Calculated properties

Q: What does HISS give for Cr4N (Fdd2)?
A: The density of states within about 0.2 eV of the Fermi level is 0.493 states/eV per atom.

Q: What does optPBE-vdW give for a (100)-oriented surface of orthorhombic Nb3 V5 (Cmmm) (film thickness 7.8 Å)?
A: The density of states within about 0.2 eV of the Fermi level is 1.141 states/eV per atom.

Q: What does DFT-PBEsol give for Zr2MoAu (P4/mmm)?
A: The density of states within about 0.2 eV of the Fermi level is 0.788 states/eV per atom, the mean Fermi velocity is 3.974 10⁵ m/s, the shear modulus (Hill average) is 40.18 GPa, the Young's modulus (Hill average) is 110.9 GPa, the elastic constant C11 is 231.6 GPa and the elastic constant C12 is 131.4 GPa.

Q: What does DFT (LDA) give for a (100)-oriented surface of monoclinic Ag8 In2 Mg1 (C2/m) (film thickness 14.3 Å)?
A: The density of states within about 0.2 eV of the Fermi level is 0.353 states/eV per atom.

Q: What does SOGGA give for a (010)-oriented surface of orthorhombic Al2 Ni1 Pd6 (Fmmm) (film thickness 10.3 Å)?
A: The density of states within about 0.2 eV of the Fermi level is 0.742 states/eV per atom.

Q: What does DFT (LDA) give for RhNbSe2Te2 (Pm)?
A: The density of states within about 0.2 eV of the Fermi level is 0.200 states/eV per atom.

Q: What does AM05 give for a slab model of the (100) surface of Al1 Zn1 Zr2 (t_film ≈ 11 Å, surface ∥ parent {110}_tet, Tl replacing the outermost Al)?
A: The density of states within about 0.2 eV of the Fermi level is 0.912 states/eV per atom.

Task: estimate the DFT (LDA) result for the (110) surface of CaLaNiCu (Amm2) (4.3 Å film).
Answer: density of states within about 0.2 eV of the Fermi level 0.991 states/eV per atom

Task: estimate the AM05 result for the (100) surface of TiRuAgAl (I-4m2) (3.7 Å film) (remark: doubtful).
Answer: density of states within about 0.2 eV of the Fermi level 0.502 states/eV per atom

Q: What does N12 give for Ti2Nb2CN3 (P4mm)?
A: The density of states within about 0.2 eV of the Fermi level is 0.440 states/eV per atom.

Task: estimate the DFT-PBEsol result for a (110)-oriented surface of tetragonal Au1 Ru2 Y3 (P4/mmm) (film thickness 9.6 Å).
Answer: density of states within about 0.2 eV of the Fermi level 0.819 states/eV per atom

Q: What does DFT-PBEsol give for a (001)-oriented surface of tetragonal Cu1 Pt2 (I4/mmm) (film thickness 5.6 Å)?
A: The density of states within about 0.2 eV of the Fermi level is 1.803 states/eV per atom.